Calculated properties

compound & space group & case & method & remark & energy of substitution [eV] \\
\hline
CoCuAl3 & P3m1 & Au substituting for Cu, 1 in 6 & PBEsol & - & -0.3 \\
SnMoS4 & P-6m2 & Bi substituting for Sn, 1 in 4 & r2SCAN & doubtful: it includes the strain energy of another functional's geometry & 1.6 \\
Y4As2S3 & P-6m2 & Cd substituting for Y (6-fold site), 1 in 12 & LDA & - & 4.5 \\
Ca3GeO & Imma, #74 & Bi_Ge defect, substituted fraction x = 1/6 & PBEsol & - & -0.1 \\
InGaO3 II & - & Sn_In defect, substituted fraction x = 1/6 & LDA & - & 0.8 \\
Ru4AsP & P4mm, #99 & Zn_As defect, substituted fraction x = 1/4 & r2SCAN & - & 1.2 \\
GaAl2BSb4 & P3m1 & Zn substituting for Al (site 1 of 2), 1 in 8 & PBE & doubtful: it includes the strain energy of another functional's geometry & 0.3 \\
KBr (potassium bromide) & R-3m, #166 & Se_Br defect, -2.4% biaxial strain in the (111) plane, 1/16 doping & MACE-MPA-0+D3(BJ) (machine-learned potential) & - & 2.7 \\
Ti2Ga intermetallic & P6_3/mmc, #194 & In_Ga defect, substituted fraction x = 1/12 & PBE & doubtful: it includes the strain energy of another functional's geometry & 1.0 \\
Ge4Si3C & R3m & Ga substituting for Si (site 1 of 3), 1 in 12 & vdW-DF-cx & doubtful: it includes the strain energy of another functional's geometry & -0.7 \\
CdHg5Te6 (cadmium mercury telluride) & P1, #1 & Bi_Hg defect (site 2 of 5), substituted fraction x = 1/10 & PET-OMat-S (machine-learned potential) & - & 0.3 \\
TaNbN2 & P-6m2 & Bi substituting for Ta, 1 in 9 & PET-OMat-S (machine-learned potential) & - & 6.1 \\
CuAlGeSe4 & I-4, #82 & Zn_Al defect, substituted fraction x = 1/5 & MACE-MPA-0 (machine-learned potential) & - & 0.9 \\
VTaC2 (vanadium tantalum carbide) & I4_1/amd, #141 & W_Ta defect, substituted fraction x = 1/8 & PBEsol & - & 1.3 \\
LiAlPI & R3m, #160 & Hg_Li defect, substituted fraction x = 1/7 & PET-MAD-S 1.6 (machine-learned potential) & - & 0.2 \\
Ga4SeS3 & P3m1 & Cl substituting for Se, 1 in 4 & revPBE+D3(BJ) & doubtful: it includes the strain energy of another functional's geometry & 0.5 \\
HfTa3C4 (hafnium tantalum carbide) & R-3m, #166 & P_C defect (next to 2 Hf and 4 Ta), +3% biaxial strain in the (111) plane, 1/16 doping & r2SCAN & - & 1.1 \\
Sc2InAlN4 (scandium indium aluminum nitride) & C2/m, #12 & Sr_Sc defect, substituted fraction x = 1/8 & PBE & - & 4.7 \\
natrotantite (Na2Ta4O11) & - & Li_Na defect, substituted fraction x = 1/4 & LDA & doubtful: it includes the strain energy of another functional's geometry & 0.1 \\
Ti3Al (trititanium aluminide) & P6_3/mmc, #194 & Hf_Ti defect, -2.25% biaxial strain in the (0001) plane, 1/18 doping & MACE-MPA-0 (machine-learned potential) & - & 0.5 \\
CdAl2S4 (cadmium aluminum sulfide) & I-4, #82 & Ga_Al defect (site 1 of 2), substituted fraction x = 1/10 & PBEsol+D3 & doubtful: it includes the strain energy of another functional's geometry & 1.0 \\
WMo2 intermetallic & I4/mmm, #139 & Nb_W defect, substituted fraction x = 1/9 & MACE-MPA-0 (machine-learned potential) & - & -0.5 \\
famatinite-type Cu3AsSe4 & - & Mg_Cu defect (site 1 of 2), substituted fraction x = 1/12 & PW91 & doubtful: it includes the strain energy of another functional's geometry & -2.0 \\
LaScTa2O8 (lanthanum scandium tantalum oxide) & P1, #1 & N_O defect (site 3 of 8), substituted fraction x = 1/16 & MACE-MPA-0 (machine-learned potential) & - & 4.5 \\